DFT results

A neutral Li interstitial in Hf2S2SeTe [P1] (24-atom cell) was studied in r2SCAN+D3(BJ)-ATM, where its density of states within about 0.4 eV of the Fermi level equals 0.263 states/eV per atom.
Within DFT (PBEsol), a neutral In-on-Al antisite (site 2 of 3) in Sr2Zn3InAl4 [P-4m2] (30-atom cell) is found to have a density of states within about 0.4 eV of the Fermi level of 0.321 states/eV per atom.
Within r2SCAN+rVV10, O at the P position (9-fold site) in CaRu₆P₄ [P6̄m2, hexagonal] (sublattice concentration 1/12) is found to have a density of states within about 0.4 eV of the Fermi level of 0.616 states/eV per atom.
Within DFT (PBEsol), Mo at the Hf position (12-fold site) in Hf₅Te₄ [I4/m, tetragonal] (Mo doping level: 20%) is found to have a density of states within about 0.4 eV of the Fermi level of 0.490 states/eV per atom.
MgZr₂Pd₉ [P4/mmm, tetragonal] was studied in DFT-LDA, where its density of states within about 0.4 eV of the Fermi level equals 0.549 states/eV per atom.
Ba₂CuNi₃P₈ [P4̄m2, tetragonal] was studied in DFT-LDA, where its density of states within about 0.4 eV of the Fermi level equals 0.317 states/eV per atom.
Within HSE06 hybrid DFT, Zr₃SnTe₈ [P6₃mc, hexagonal] is found to have a density of states within about 0.4 eV of the Fermi level of 0.248 states/eV per atom.
Neutral H in an interstitial position in SrIrCoO₆ [P312, trigonal] (calculated in a cell of 27 atoms) was studied in optPBE-vdW, where its density of states within about 0.4 eV of the Fermi level equals 0.661 states/eV per atom, its spin polarisation near the Fermi level equals -0.59 %, its net spin moment of the cell equals 1.095 μB and its largest spin moment on one atom equals 0.392 μB.
Within r2SCAN+SOC, W at the Ti position in TiNbSi [P31m, trigonal] (sublattice concentration 1/9) is found to have a density of states within about 0.4 eV of the Fermi level of 0.750 states/eV per atom.
Pb at the In position (16-fold site) in In₆Al₇ [R3̄m, rhombohedral] (sublattice concentration 1/24) was studied in DFT (PBEsol) (remark: doubtful), where its density of states within about 0.4 eV of the Fermi level equals 0.423 states/eV per atom.
As at the Mn position (11-fold site) in Mn₂Ge [P6₃/mmc, hexagonal] (sublattice concentration 1/24) was studied in r2SCAN+rVV10, where its density of states within about 0.4 eV of the Fermi level equals 0.551 states/eV per atom, its spin polarisation near the Fermi level equals -27.02 % and its largest spin moment on one atom equals 3.566 μB.
Neutral antisite Bi on the Pd sublattice (site 4 of 4) in V₂Pd₉Bi [P4/mmm, tetragonal] (calculated in a cell of 24 atoms) was studied in r2SCAN meta-GGA, where its density of states within about 0.4 eV of the Fermi level equals 0.723 states/eV per atom, its spin polarisation near the Fermi level equals 45.78 %, its net spin moment of the cell equals 7.395 μB and its largest spin moment on one atom equals 1.889 μB.
Ba at the La position in LaNiGa₃ [I4mm, tetragonal] (sublattice concentration 1/5) was studied in HSE06 hybrid DFT, where its density of states within about 0.4 eV of the Fermi level equals 0.391 states/eV per atom.
Au at the Ru position in L12 NbRu₃ (sublattice concentration 1/24) was studied in HSE06 hybrid DFT, where its density of states within about 0.4 eV of the Fermi level equals 0.781 states/eV per atom.
Ge at the Ga position in Y₅Cu₄Ga [P4/mmm, tetragonal] (sublattice concentration 1/4) was studied in DFT (PBEsol), where its density of states within about 0.4 eV of the Fermi level equals 0.742 states/eV per atom.
YScAgZn [F-43m] was studied in OFR2, where its density of states within about 0.4 eV of the Fermi level equals 0.850 states/eV per atom.
Co at the Ni position (next to 4 Fe and 8 Ni) in FePtPdNi₅ [P4/mmm, tetragonal] (sublattice concentration 1/20) was studied in DFT (PBEsol), where its density of states within about 0.4 eV of the Fermi level equals 1.174 states/eV per atom, its spin polarisation near the Fermi level equals -43.01 %, its net spin moment of the cell equals 26.68 μB and its largest spin moment on one atom equals 2.845 μB.
Ga at the Si position (9-fold site) in h-ScRuSi (sublattice concentration 1/9) was studied in HSE03, where its density of states within about 0.4 eV of the Fermi level equals 0.151 states/eV per atom.
AgCu₂I₄ [I4̄, tetragonal] was studied in r2SCAN meta-GGA, where its density of states within about 0.4 eV of the Fermi level equals 0.760 states/eV per atom.
Ni₂Se₃S [C2/m, monoclinic] was studied in rVV10, where its density of states within about 0.4 eV of the Fermi level equals 0.517 states/eV per atom, its shear modulus (Hill average) equals 26.54 GPa, its Young's modulus (Hill average) equals 69.46 GPa and its Poisson's ratio (Hill average) equals 0.309.
Within HSE06 hybrid DFT, Zr at the Ca position (12-fold site) in Ca₃Zn₂Ga₉ [C2/m, monoclinic] (sublattice concentration 1/6) is found to have a density of states within about 0.4 eV of the Fermi level of 0.270 states/eV per atom.
Within DFT-LDA, Li at the Ni position in ZrNiAuAl [P6̄m2, hexagonal] (sublattice concentration 1/8) is found to have a density of states within about 0.4 eV of the Fermi level of 0.487 states/eV per atom.
Bi at the vanadium position in V₃S₄ [P6₃/m, hexagonal] (sublattice concentration 1/12) was studied in HSE06 hybrid DFT (remark: doubtful: the cell isn't fully relaxed), where its density of states within about 0.4 eV of the Fermi level equals 0.149 states/eV per atom.
Within r2SCAN+SOC, famatinite-type Cu₃AsSe₄ is found to have a density of states within about 0.4 eV of the Fermi level of 0.337 states/eV per atom.